Computed values

r2SCAN gives Fe2As2TeSe in P-1 a calculated lowest direct band-gap energy E_dir of 0.868 eV. r2SCAN+D3(BJ) predicts that Sn2HfS2Se4 in Cm, monoclinic (+2.4% uniaxial deformation along [010]) has a calculated lowest direct band-gap energy E_dir of 1.008 eV. HISS+SOC gives HgCu2GeSeS2Te in Cm, monoclinic a calculated lowest direct band-gap energy E_dir of 1.014 eV. HSE06+D3(BJ) gives P4SO6 in P21/c, monoclinic a calculated lowest direct band-gap energy E_dir of 4.793 eV and a mh* (harmonic average over directions) of 0.977 m₀. r2SCAN gives Zn3Be2SSe4 in I-4m2, tetragonal a calculated lowest direct band-gap energy E_dir of 2.548 eV. GW (G₀W₀@r2SCAN) predicts that In3La3Se2S4 in P1, triclinic has a calculated lowest direct band-gap energy E_dir of 1.894 eV. HSE06 predicts that BeZnSeTe in P3m1, trigonal has a calculated lowest direct band-gap energy E_dir of 2.091 eV and a mh* (harmonic average over directions) of 0.341 m₀. DSH gives C4H4O2 in P-1 (at 4 GPa) a calculated lowest direct band-gap energy E_dir of 6.996 eV. revPBE0 predicts that GaHg2AgTe4 in I-42m, tetragonal has a calculated lowest direct band-gap energy E_dir of 1.175 eV. PBEsol gives BeCdHgTe3 in P3m1 a calculated lowest direct band-gap energy E_dir of 0.451 eV. HSE06 predicts that antifluorite Mg2Ge in Fm-3m (+2% uniaxial strain along [001], other dimensions held) has a calculated lowest direct band-gap energy E_dir of 1.607 eV, a median photon energy of the optical transitions of 3.365 eV, a total energy per atom referenced to zero strain of 3.102 meV/atom and a uniaxial stress (tension positive) of 2.329 GPa. As measured, unstrained Mg2Ge (antifluorite, Fm-3m) has a smallest direct gap of 1.64 eV (E0 transition at k = 0, tentative assignment, electroreflectance). evGW@r2SCAN predicts that C20H24N4O10 in P-1, triclinic (under 1.5 GPa) has a calculated lowest direct band-gap energy E_dir of 4.997 eV. PBEsol+D3 predicts that C8H8BrNSe2 in P21 has a calculated lowest direct band-gap energy E_dir of 1.571 eV. rSCAN predicts that Al2GaInP4 in R3m, rhombohedral has a calculated lowest direct band-gap energy E_dir of 1.671 eV. LDA predicts that Al2Ga6Se5S3 in P3m1, trigonal has a calculated lowest direct band-gap energy E_dir of 1.260 eV. rMS-RPBEl predicts that AlSc4YN6 in P3m1, trigonal has a calculated lowest direct band-gap energy E_dir of 1.355 eV. MS-PBEl predicts that LuSbO4 in I41/amd, tetragonal has a calculated lowest direct band-gap energy E_dir of 2.507 eV. HSE06 gives Cs3Tl2GaO6 in C2/m a calculated lowest direct band-gap energy E_dir of 2.613 eV. revM11 gives AlZn2AgSe4 in Pm, monoclinic a calculated lowest direct band-gap energy E_dir of 5.745 eV. HSE06 predicts that KTlCdHfS4 in I222 has a calculated lowest direct band-gap energy E_dir of 3.667 eV. HSE06 gives Al4Ga4Sb5As3 in P3m1, trigonal a calculated lowest direct band-gap energy E_dir of 0.253 eV. HSE06 predicts that calcium pyrotantalate (Ca2Ta2O7) in Fd-3m, cubic (+1.6% uniaxial deformation along [111]) has a calculated lowest direct band-gap energy E_dir of 3.746 eV, a mh* (harmonic average over directions) of 1.705 m₀, a total energy per atom referenced to zero strain of 2.782 meV/atom and a uniaxial stress (tension positive) of 4.557 GPa. LDA predicts that C10H8N2 in P21/c, monoclinic (+2% uniaxial deformation along [001]) has a calculated lowest direct band-gap energy E_dir of 3.133 eV. HSE12s predicts that wurtzite beryllia in P63mc, hexagonal (-2.4% uniaxial deformation along [1-100]) has a calculated lowest direct band-gap energy E_dir of 10.13 eV. As measured, unstrained BeO (P63mc) has a band gap of 10.59 eV (ground-state structure, not zinc-blende; at Γ).